Cu impurity at the Sigma 3 (112) symmetric tilt boundary about [1-10] in bcc W, 0.74 nm² per solute atom
functional: r2SCAN meta-GGA
remark: only its sign was checked against measurements
Rice-Wang change in the work of separation per solute atom (negative if embrittling) (solute at its most stable site on either fracture surface): -1.25 eV
change in the work of separation per area (solute at its most stable site on either fracture surface): -0.27 J/m²